InPdZr6 (Pm-3, cubic); PET-MAD-S 1.6 (machine-learned potential); longitudinal speed of sound in a polycrystal: 4.606 km/s; transverse speed of sound in a polycrystal: 2.425 km/s; elastic Debye temperature: 290.3 K
AlAs3BGa (Imm2, orthorhombic); GGA-PBEsol; longitudinal speed of sound in a polycrystal: 5.738 km/s; transverse speed of sound in a polycrystal: 3.326 km/s; elastic Debye temperature: 408.6 K
FeNbPdPt (I-4m2, tetragonal); GGA-PBEsol; longitudinal speed of sound in a polycrystal: 5.240 km/s; transverse speed of sound in a polycrystal: 2.703 km/s; elastic Debye temperature: 370.5 K
AlCsH6NaRb (F-43m, cubic); GGA-PBEsol; longitudinal speed of sound in a polycrystal: 4.165 km/s; transverse speed of sound in a polycrystal: 2.550 km/s; elastic Debye temperature: 343.1 K
Al2Ga2S3Sr2Te5 (P1, triclinic); GGA-PBEsol; longitudinal speed of sound in a polycrystal: 3.313 km/s; transverse speed of sound in a polycrystal: 1.906 km/s; elastic Debye temperature: 205.8 K
K3Rh3SeTe5 (Cm, monoclinic); GGA-PBEsol; longitudinal speed of sound in a polycrystal: 3.610 km/s; transverse speed of sound in a polycrystal: 2.004 km/s; elastic Debye temperature: 222.9 K
Ir6Cd3Al2Ga (Cmmm); GGA-PBEsol; longitudinal speed of sound in a polycrystal: 4.614 km/s; transverse speed of sound in a polycrystal: 2.350 km/s; elastic Debye temperature: 318.9 K
Al8NiPt3 (Pm-3m, cubic); MACE-MPA-0 (machine-learned potential); longitudinal speed of sound in a polycrystal: 4.882 km/s; transverse speed of sound in a polycrystal: 2.405 km/s; elastic Debye temperature: 313.2 K
TiNbWAl (I4/mmm); GGA-PBEsol; longitudinal speed of sound in a polycrystal: 5.450 km/s; transverse speed of sound in a polycrystal: 2.830 km/s; elastic Debye temperature: 372.9 K
Cr2FeMo (Fm-3m, cubic); MACE-MPA-0 (machine-learned potential) (remark: not the ground state); longitudinal speed of sound in a polycrystal: 6.506 km/s; transverse speed of sound in a polycrystal: 3.457 km/s; elastic Debye temperature: 489.1 K
BPbTi3 (Pm-3m, cubic); PET-OMat-S (machine-learned potential); longitudinal speed of sound in a polycrystal: 5.432 km/s; transverse speed of sound in a polycrystal: 3.033 km/s; elastic Debye temperature: 394.9 K
Al5P3As2 (Imm2); r²SCAN; longitudinal speed of sound in a polycrystal: 7.176 km/s; transverse speed of sound in a polycrystal: 4.106 km/s; elastic Debye temperature: 489.2 K
O6Pd2PtRh3 (C2/m, monoclinic); GGA-PBEsol; longitudinal speed of sound in a polycrystal: 5.511 km/s; transverse speed of sound in a polycrystal: 2.484 km/s; elastic Debye temperature: 366.8 K
CLu3Tl (Pm-3m, cubic); PET-OMAD-S (machine-learned potential); longitudinal speed of sound in a polycrystal: 3.861 km/s; transverse speed of sound in a polycrystal: 2.365 km/s; elastic Debye temperature: 281.3 K
Al2GaInSb4 (Pmm2, orthorhombic); GGA-PBEsol; longitudinal speed of sound in a polycrystal: 4.173 km/s; transverse speed of sound in a polycrystal: 2.338 km/s; elastic Debye temperature: 248.6 K
InO4P (C222_1, orthorhombic); GGA-PBEsol; longitudinal speed of sound in a polycrystal: 2.331 km/s; transverse speed of sound in a polycrystal: 1.559 km/s; elastic Debye temperature: 203.3 K
Au4Ga4LaSc2Y (C2/m, monoclinic); GGA-PBEsol; longitudinal speed of sound in a polycrystal: 4.189 km/s; transverse speed of sound in a polycrystal: 2.295 km/s; elastic Debye temperature: 281.6 K
FeNiSi2 (P4/mmm, tetragonal); GGA-PBEsol; longitudinal speed of sound in a polycrystal: 6.366 km/s; transverse speed of sound in a polycrystal: 2.609 km/s; elastic Debye temperature: 399.9 K
B3NP2 (Imm2, orthorhombic); GGA-PBEsol; longitudinal speed of sound in a polycrystal: 12.08 km/s; transverse speed of sound in a polycrystal: 7.757 km/s; elastic Debye temperature: 1197 K
NbAlCo4 (F-43m); PET-OMat-S (machine-learned potential); longitudinal speed of sound in a polycrystal: 6.090 km/s; transverse speed of sound in a polycrystal: 2.967 km/s; elastic Debye temperature: 431.2 K
GeMnRhTi (F-43m, cubic); MACE-MPA-0 (machine-learned potential); longitudinal speed of sound in a polycrystal: 5.728 km/s; transverse speed of sound in a polycrystal: 3.052 km/s; elastic Debye temperature: 424.3 K
F6FeTa (Fm-3m, cubic); PET-OMat-S (machine-learned potential); longitudinal speed of sound in a polycrystal: 4.967 km/s; transverse speed of sound in a polycrystal: 2.295 km/s; elastic Debye temperature: 299.9 K
Al6CoIr2NbTi2 (Amm2, orthorhombic); GGA-PBEsol; longitudinal speed of sound in a polycrystal: 6.140 km/s; transverse speed of sound in a polycrystal: 3.485 km/s; elastic Debye temperature: 474.5 K
CsI6K4Na (C2/m, monoclinic); GGA-PBEsol; longitudinal speed of sound in a polycrystal: 2.397 km/s; transverse speed of sound in a polycrystal: 1.309 km/s; elastic Debye temperature: 123.8 K